Simulation summary

1. Co2GaGe2 (P-3m1, #164): revTPSS D_calc 8.32 g/cm³, electronic DOS g(EF) 0.30 per eV per atom
2. Ga3Sb(NO2)4(NO3)16 (I-4, #82): HSE06+D3 calculated Eg^SOC 3.00 eV, D_calc 2.33 g/cm³, energy relative to the most stable decomposition products 19 meV per atom
3. mullite-type Bi2Ga4O9: PBEsol magnetic moment 0.0 Bohr magnetons per atom
4. CaPd4Sn2 (P42/mnm, #136): r2SCAN shear modulus G 23 GPa, Young's modulus E 64 GPa